Calculated properties

Arsenic on the sulfur site (As_S) in beta-Zr2N2S (1/6 substitution) was studied in DFT (LDA) (remark: doubtful: it includes the strain energy of another functional's geometry), where its substitution energy equals 3.1 eV.
A 2D sheet of ordered W0.25Mo0.75S2 (Pm, No. 6) (1 layer thick) was studied in DFT (PBE), where its theoretical band gap equals 1.8 eV.
Within DFT (PBEsol), a (10-10)-oriented Cu5Pt surface (P-3m1, No. 164) (6.8 Å thick) is found to have a theoretical band gap of 0.0 eV.
a (110)-oriented PtMnSb surface (F-43m, No. 216) (11.0 Å thick) was studied in DFT (LDA), where its work function equals 4.7 eV.